Simulation summary

We ran r²SCAN with HSE06 band edges on the point defect V_{Mg} in MgAs₂ (space group I4₁22) (remark: further charges may be stable) and found that its (+2/0) level relative to the valence band maximum is 0.14 eV, its (+2/0) level's depth below the conduction band minimum is 1.35 eV, its (0/-1) level relative to the valence band maximum is 0.67 eV, its (0/-1) level's depth below the conduction band minimum is 0.82 eV, its (-1/-2) level relative to the valence band maximum is 0.72 eV and its (-1/-2) level's depth below the conduction band minimum is 0.77 eV.

When S_{As}-S_{As} in cubic GaAs is calculated with HSE06 (remark: the host may rearrange around S_As–S_As(0)), the (+2/0) level relative to the valence band maximum is 1.15 eV and the (+2/0) level's depth below the conduction band minimum is 0.20 eV.

When the point defect Hᵢ in KCdSb (space group P4/nmm) is calculated with HSE06, the (+1/0) level relative to the valence band maximum is 0.36 eV and the (+1/0) level's depth below the conduction band minimum is 0.01 eV.

We ran r²SCAN+rVV10 with HSE06 band edges on the point defect P_{Se} in AlSiSe₃ (space group P-31m) and found that its (+1/0) level relative to the valence band maximum is 0.39 eV, its (+1/0) level's depth below the conduction band minimum is 2.12 eV, its (0/-1) level relative to the valence band maximum is 0.97 eV and its (0/-1) level's depth below the conduction band minimum is 1.54 eV.

When the point defect Zr_{Sc} in Lu₃ScO₆ (space group R-3) (site 3b at 0 0 0.5) is calculated with HSE06, the (+1/0) level relative to the valence band maximum is 5.27 eV, the (+1/0) level's depth below the conduction band minimum is 0.68 eV, the (0/-1) level relative to the valence band maximum is 5.42 eV and the (0/-1) level's depth below the conduction band minimum is 0.53 eV.

We ran HSE06 on the point defect N_{S} in CaAgScS₃ (space group P2₁/m) (site 2e at 0.57 0.25 0.37) and found that its (0/-1) level relative to the valence band maximum is 0.02 eV and its (0/-1) level's depth below the conduction band minimum is 1.54 eV.

When the point defect Cr_{Y} in YBO₂Se (space group Cmc2₁) is calculated with r²SCAN with HSE06 band edges (remark: further charges may be stable), the (0/-1) level relative to the valence band maximum is 1.72 eV, the (0/-1) level's depth below the conduction band minimum is 1.56 eV, the (-1/-2) level relative to the valence band maximum is 3.21 eV and the (-1/-2) level's depth below the conduction band minimum is 0.07 eV.

We ran HSE06 on Si on P's site in SrSi7P10 (space group P1) (site 1a at 0.92 0.64 0.16) and found that its (+1/-1) level relative to the valence band maximum is 1.01 eV and its (+1/-1) level's depth below the conduction band minimum is 0.35 eV.